DFT results

| Formula | Symmetry | Functional | Remark | Relative energy E_rel (reference: P63/mmc structure) [meV atom⁻¹] |
|---|---|---|---|---|
| LaAl3 | Pmmn | WC | doubtful: it includes the strain energy of another functional's geometry | 49.92 |